First-principles data

Calculations on a film of K(110) on Hf-terminated SrHfO₃(101) with r²SCAN+rVV10 (remark: this method failed a lab check: a work of adhesion's change between two substrates) yield a reversible work per unit area to separate the interface into two free surfaces of 0.690 J/m^2, a work of adhesion (limited to the metal's work of cohesion) of 0.265 J/m^2 and a Young contact angle θ_Y of 0 deg.
With r²SCAN+rVV10, we obtain for a film of Pd(100) on HfSiO₄(110) (remark: this method failed a lab check: work of separation) a work per unit area to separate the interface into two free surfaces of 1.07 J/m^2.